Crystal	Symmetry	Case	Functional	Remark	Result
Al2GaPd2	No. 12	-	optPBE-vdW	-	density of states within about 0.4 eV of the Fermi level 0.261 states/eV per atom
Ca4LaY3Zn4	No. 8	-	DFT-PBEsol	doubtful: it relaxed to a cell whose proportions differ from the given one's by over 8%	density of states within about 0.4 eV of the Fermi level 0.955 states/eV per atom; shear modulus (Hill average) 22.56 GPa; Young's modulus (Hill average) 55.85 GPa; highest zone-centre vibration of the computed cell 194.8 cm⁻¹; energy of mixing from CaLaZn and CaYZn in the I4mm structure 5.725 meV/atom; Poisson's ratio (Hill average) 0.238
As2La6PSb3	No. 12	-	DFT-HSE06	-	density of states within about 0.4 eV of the Fermi level 0.095 states/eV per atom
Sr4Ir4TlCdSi2	I4mm	-	r2SCAN+SOC	-	density of states within about 0.4 eV of the Fermi level 0.387 states/eV per atom
PdSc2Zn	No. 123	-	DFT-r2SCAN	-	density of states within about 0.4 eV of the Fermi level 0.648 states/eV per atom
HfCu4Zn	F-43m	-	DFT-PBEsol	-	density of states within about 0.4 eV of the Fermi level 0.275 states/eV per atom; shear modulus (Hill average) 72.13 GPa; Young's modulus (Hill average) 187.6 GPa; elastic constant C11 229.3 GPa; elastic constant C12 120.7 GPa; elastic constant C44 87.19 GPa
Ni2P2Sm	No. 69	biaxial ε∥ = +2%, (001) plane	HSE03	-	density of states within about 0.4 eV of the Fermi level 0.423 states/eV per atom; largest spin moment on one atom 5.199 μB
Cd3Sc4Sn4Zn	No. 44	-	vdW-DF-C09	-	density of states within about 0.4 eV of the Fermi level 0.461 states/eV per atom
Sr4Au6GaSi	Fmm2	-	DFT-HSE06	-	density of states within about 0.4 eV of the Fermi level 0.361 states/eV per atom; highest zone-centre vibration of the computed cell 306.2 cm⁻¹
Ca2InPd	No. 65	-	DFT (LDA)	-	density of states within about 0.4 eV of the Fermi level 0.531 states/eV per atom
AgMg2Zn3	No. 166	-	DFT-PBEsol	-	density of states within about 0.4 eV of the Fermi level 0.253 states/eV per atom
CaMgPb	Pnma	-	DFT-PBEsol	-	density of states within about 0.4 eV of the Fermi level 0.218 states/eV per atom; shear modulus (Hill average) 27.91 GPa; Young's modulus (Hill average) 67.96 GPa; Poisson's ratio (Hill average) 0.217; longitudinal speed of sound in a polycrystal 3.740 km/s; transverse speed of sound in a polycrystal 2.248 km/s
Nb4S5Se3	No. 156	-	r2SCAN+D3(BJ)	-	density of states within about 0.4 eV of the Fermi level 0.699 states/eV per atom; shear modulus (Hill average) 23.31 GPa; Young's modulus (Hill average) 60.64 GPa; elastic constant C11 170.8 GPa; elastic constant C12 63.34 GPa; elastic constant C13 10.13 GPa
PdPt4W	No. 47	-	DFT-HSE06	-	density of states within about 0.4 eV of the Fermi level 0.602 states/eV per atom
Ge3SiY4	No. 8	-	WC	-	density of states within about 0.4 eV of the Fermi level 0.526 states/eV per atom
Sc3AuIn2	P4/mmm	-	TM	-	density of states within about 0.4 eV of the Fermi level 0.840 states/eV per atom
CN2Ti6Zr3	No. 12	biaxial ε∥ = +0.8%, (001) plane	TM	-	density of states within about 0.4 eV of the Fermi level 0.714 states/eV per atom; energy relative to the unstrained cell 1.576 meV/atom; mean in-plane stress, positive in tension 2.268 GPa
Co3FeN2Ni2Zn2	No. 69	-	DFT-r2SCAN	-	density of states within about 0.4 eV of the Fermi level 0.421 states/eV per atom; spin polarisation near the Fermi level -48.01 %; highest zone-centre vibration of the computed cell 682.1 cm⁻¹; largest spin moment on one atom 2.454 μB
LaGdCo6B4	P6/mmm	-	WC	-	density of states within about 0.4 eV of the Fermi level 0.602 states/eV per atom; spin polarisation near the Fermi level 2.38 %; largest spin moment on one atom 6.896 μB
Bi2In3	No. 12	-	DFT (LDA)	-	density of states within about 0.4 eV of the Fermi level 0.411 states/eV per atom
Mg3S4Se2Sn3	No. 156	-	DFT-HSE06	-	density of states within about 0.4 eV of the Fermi level 0.079 states/eV per atom
GaPt6Zn	No. 65	-	DFT-r2SCAN	-	density of states within about 0.4 eV of the Fermi level 0.893 states/eV per atom; highest zone-centre vibration of the computed cell 192.4 cm⁻¹
WPt4	I4/m	-	DFT-HSE06	-	density of states within about 0.4 eV of the Fermi level 0.587 states/eV per atom; highest zone-centre vibration of the computed cell 181.8 cm⁻¹
Cr3Sb8W	No. 89	biaxial ε∥ = -2.4%, (110) plane	DFT-PBEsol	-	density of states within about 0.4 eV of the Fermi level 0.680 states/eV per atom; spin polarisation near the Fermi level 18.14 %; largest spin moment on one atom 2.595 μB; energy relative to the unstrained cell 15.37 meV/atom; mean in-plane stress, positive in tension -5.298 GPa
GeIrLa	No. 129	-	DFT-PBEsol	-	density of states within about 0.4 eV of the Fermi level 0.709 states/eV per atom; highest zone-centre vibration of the computed cell 225.9 cm⁻¹
AlC2TaTi2	No. 156	-	DFT-PBEsol	-	density of states within about 0.4 eV of the Fermi level 0.325 states/eV per atom; shear modulus (Hill average) 136.9 GPa; Young's modulus (Hill average) 329.3 GPa; elastic constant C11 374.4 GPa; elastic constant C12 94.09 GPa; elastic constant C13 103.0 GPa
TiW5Al2C4	P3m1	-	DFT-PBEsol	-	density of states within about 0.4 eV of the Fermi level 0.590 states/eV per atom; shear modulus (Hill average) 113.8 GPa; Young's modulus (Hill average) 294.8 GPa; elastic constant C11 384.6 GPa; elastic constant C12 165.1 GPa; elastic constant C13 169.4 GPa
Ce2Co2Ge3Si3	No. 5	-	DFT (LDA)	-	density of states within about 0.4 eV of the Fermi level 1.750 states/eV per atom; energy of mixing from CeCoGe3 and CeCoSi3 in the I4mm structure 4.954 meV/atom
CrSe4V	No. 10	-	DFT-HSE06	-	density of states within about 0.4 eV of the Fermi level 0.304 states/eV per atom; spin polarisation near the Fermi level 42.21 %; largest spin moment on one atom 2.988 μB
C3Si4Sn3	No. 8	-	DFT-r2SCAN	-	density of states within about 0.4 eV of the Fermi level 0.168 states/eV per atom
Al3NbPd6Ta2	No. 65	-	SCAN	-	density of states within about 0.4 eV of the Fermi level 0.572 states/eV per atom
As2BaOTi2	No. 123	-	DFT-r2SCAN	-	density of states within about 0.4 eV of the Fermi level 0.518 states/eV per atom